DFT results

Q: What does r²SCAN+rVV10 give for the reaction [CH3O3S]* + Mo(CO)6 → [CH3O3S]Mo(CO)5* + CO at a full inhibitor layer of methanesulfonic acid (bound by MeSO3H + OH* → CH3SO3* + H2O; 3.4 per nm²) on OH-terminated amorphous SiO2 (4.1 OH nm⁻²) (1.45 nm² cell) (remark: one patch of a glass that a learned potential made; the slab has a lower form)?
A: The reacting Mo-O distance at the transition state is 2.84 Å and the reacting Mo-C distance at the transition state is 2.93 Å.

Task: estimate the r²SCAN+rVV10 result for the reaction Mo(CO)6 → Mo(CO)5* + CO at a full inhibitor layer of acetylacetone (enol) (bound by Hacac + OH* → C5H7O2* + H2O; 3.6 per nm²) on amorphous Al2O3 with 7.2 OH per nm² (1.11 nm² cell) (remark: a surface atom is drawn up, over an unknown barrier; an unconfirmed saddle; one patch of a glass that a learned potential made; the slab has a lower form).
Answer: reacting Mo-O distance at the transition state 2.73 Å and reacting Mo-C distance at the transition state 2.85 Å